Simulation summary

With r2SCAN+U, we obtain for Hg1 Mn4 O24 Te4 Y2 [P-1, no. 2] an elastic shear modulus of 36 GPa and an elastic modulus of 98 GPa.

Calculations on Ca3 Mn1 N3 [P6₃/m, no. 176] with HSE06 yield a largest atomic magnetic moment of 1.73 μ_B, a saturation magnetisation μ_0M_s of 0.00 T and an energy of the lowest non-ferromagnetic order relative to the ferromagnetic state of -16 meV per magnetic atom.

With r2SCAN+U, we obtain for betaII-lithium orthovanadate a mass per unit volume of 2.69 g cm⁻³ and a decomposition energy ΔE_d (compound minus competing phases) of -152 meV atom⁻¹.

With HSE06, we obtain for KNaBa4Ir2O12 [P-1] a theoretical bandgap of 0.8 eV.

Calculations on the La1 Mg2 O6 Ta1(001) surface [P4₂/n, no. 86] (against: GaAs) with band alignment (HSE06, as a correction to r2SCAN) (remark: about 1.8 eV more on a face of like energy) yield a HSE06 VBO for holes coming from GaAs of 0.80 eV.

With r²SCAN, we obtain for Li2S2O7 [Pnma] an E_f of -1.8 eV atom⁻¹.

Calculations on Ru2 Si1 Th1 [Cmcm, no. 63] with r2SCAN+rVV10 yield a magnetic moment of 0.0 Bohr magnetons per atom.

With r2SCAN+rVV10, we obtain for Ge1 Na3 Se2 Te1 [P2₁/c, no. 14] a decomposition energy ΔE_d (compound minus competing phases) of 13 meV atom⁻¹.

Calculations on Bi4 K5 S8 Sb1 Se2 [R-3m, no. 166] with r2SCAN+rVV10 yield a magnetic moment of 0.0 Bohr magnetons per atom.

With r²SCAN, we obtain for KHf4Ta5C8Sb2 [R-3m] a bulk modulus B of 169 GPa.

Calculations on Cu3 Na1 S2 [I-42d, no. 122] with r2SCAN+rVV10 yield a bulk modulus B of 41 GPa.

With HSE06, we obtain for Gd2YMg2Si3O11N [I-4] a theoretical bandgap of 3.5 eV.

With r2SCAN+rVV10, we obtain for As3 Ba3 Bi1 [P2₁3, no. 198] a cell volume per atom of 34 Å³ per atom.

With r²SCAN, we obtain for the N18 Na8 Ta9(11-1) surface [C2/m, no. 12] a specific surface energy of 1.0 J m⁻².

Calculations on Ca1 Ni7 O14 [P-3, no. 147] with r2SCAN+U+rVV10 yield a magnetic moment of 0.0 Bohr magnetons per atom.

Calculations on a neutral missing oxygen atom in Ca1 Mg1 O6 Pb2 [R3, no. 146] with r²SCAN yield a ΔM_tot per vacancy of 0.00 μ_B.

With TASK, we obtain for Co8 Ge8 Li3 Ti3 V5 [R3m, no. 160] a theoretical offset of the lowest direct gap above the band gap from the TASK meta-GGA of 0.00 eV.

Calculations on Mg1 O2 Rb2 [Ibam, no. 72] with HSE06 yield a theoretical E_g^dir of 4.52 eV.

With r²SCAN, we obtain for Ba1 Be1 H4 [Pnma, no. 62] a cell volume per atom of 13 Å³ per atom.

Calculations on YTiSbO6 [P312] with r2SCAN+rVV10 yield a conduction-band density of states effective mass of 1.27 m0, a hole DOS mass of 14.13 m0, a minimum energy separation to the next conduction band for states near the CBM of 0.60 eV, a minimum directional electron effective mass of 0.87 m0, a m*_e along the heaviest axis of 3.49 m0 and a magnitude of the exchange splitting of the conduction band edge of 0.00 eV.

Calculations on the yttrium disilicate(110) surface [Fd-3m, no. 227] with r²SCAN yield a specific surface energy of 1.0 J m⁻².

With r2SCAN+rVV10, we obtain for Mg14 Sn1 Te16 [Imm2, no. 44] an E_f of -0.9 eV atom⁻¹.

Calculations on Pd2ThSe2 [P-3m1] with r²SCAN yield a mass per unit volume of 9.08 g cm⁻³, a decomposition energy ΔE_d (compound minus competing phases) of 147 meV atom⁻¹ and a cohesive energy of 4.93 eV atom⁻¹.

With r²SCAN, we obtain for the Co3 Ru1(0001) surface [P-6m2, no. 187] an adsorption energy of intact H₂O (r²SCAN) of -0.37 eV.